Task: estimate the r²SCAN result for the (001) face of LaCoGe [P4/nmm] (spin-restricted).
Answer: work function 2.1 eV

Q: What does r²SCAN give for the (001) face of NiRu [Pmmn]?
A: The work function is 4.5 eV.

Task: estimate the r²SCAN result for the (30-31) face of WPd<sub>3</sub> [P6<sub>3</sub>/mmc].
Answer: work function 4.9 eV

Q: What does r2SCAN+rVV10 give for the (001) face of BaIr<sub>2</sub>B<sub>2</sub> [I4/mmm]?
A: The work function is 2.3 eV.

Q: What does r²SCAN give for the (110) face of TiFeCoAl [F-43m] (spin-restricted)?
A: The work function is 4.5 eV.

Q: What does GGA-PBEsol give for ErRh3Be2(101) surface [Imma]?
A: The work function is 4.4 eV.

Q: What does r²SCAN give for the (101) face of Sc<sub>2</sub>SiAs [Cmcm]?
A: The work function is 4.0 eV.

Task: estimate the r²SCAN result for the (102) face of ordered TiGe<sub>1.5</sub>Si<sub>0.5</sub> [Pmma].
Answer: work function 4.8 eV